Calculated properties

crystal  theory  193 nm birefringence with the HSE06 hybrid functional (if the photon energy is less than the direct gap)  refractive index n at 193 nm from the HSE06 band structure (below the direct band gap)
double perovskite Cs2NaScF6  HSE06 with independent particles, at 193 nm  0.000  1.61